Computed values

Q: What does DFT-r2SCAN give for the Pd-Al-Sn compound Pd2AlSn [#26] (1/1 superlattice)?
A: The mean bond length at the Al site for 6-fold coordination is 2.644 angstrom.